DFT results

| formula | symmetry | method | volume [Å³/atom] |
|---|---|---|---|
| ZrTiNb₂Ni₄Si₈ | I4mm | SevenNet-l3i5 (machine-learned potential) | 14 |
| Li3AgF4 | Pm-3m | r2SCAN | 11 |
| tantalum niobium oxide TaNbO₅ | Pmc2₁ | PBEsol | 17 |
| Zr3TiPd12 | P-3m1 | PBEsol | 15 |
| GaAl4PSb4 | Imm2 | HSE06 | 27 |
| CsPdO₆I | P312 | r2SCAN | 18 |
| Hf₄ZrS₅Se₅ | Cm | MACE-MPA-0+D3(BJ) (machine-learned potential) | 23 |
| cesium sodium antimonide CsNaSb | I4/mmm | r2SCAN | 42 |
| K2Pt | Fm-3m | r2SCAN | 36 |
| SnSiAs₂S₂ | P1 | rev-vdW-DF2 | 25 |
| Rb₃TaSe₂Po₂ | Fmm2 | HSE06 | 43 |
| Fe2Hf3Si4 | C2/m | r2SCAN | 15 |
| Sr₄STe₃ | Cmmm | r2SCAN | 35 |
| Cs₂PtCl₂Br₂ | Pmm2 | r2SCAN0 | 40 |
| calcium magnesium tungsten oxide CaMgW₂O₈ | I-4 | r2SCAN | 12 |
| Fe2Ni3Cu | P4/mmm | EAM (force field) | 11 |
| intermetallic V₂Mo₂Al₃ | R-3m | PBEsol | 14 |
| LuAlTa2O8 | P2 | MACE-MPA-0 (machine-learned potential) | 12 |
| GdCoBC | Cc | PET-OMat-S (machine-learned potential) | 13 |
| intermetallic Nb₃MoRu₂ | Cmmm | PBEsol | 16 |
| copper silver oxide CuAg₃O₄ | Fmmm | SevenNet-0 (machine-learned potential) | 14 |
| zirconium titanium oxide ZrTiO₄ | I-4m2 | HSE06 | 13 |
| intermetallic TaMo₂W₆ | Imm2 | PBEsol | 16 |
| magnesium cadmium titanium nitride MgCd₃Ti₄N₈ | P1 | PBEsol | 13 |